First-principles data

DFT-LDA gives the (010) surface of SrSO3 (P21/m) (5.3 Å film) (remark: doubtful: it includes the strain energy of another functional's geometry) a surface energy of 0.77 J/m2.
r²SCAN predicts that a (11-20)-oriented surface of trigonal Mg2NiO3 (P-3m1) (8.9 Å thick film) has a surface energy of 2.37 J/m2.
r2SCAN+rVV10 gives the (001) surface of CoAsTe (P213) (14.8 Å film) a surface energy of 1.12 J/m2.
r²SCAN gives a (001)-oriented surface of orthorhombic TiCuB (Cmcm) (6.0 Å thick film) a surface energy of 2.95 J/m2.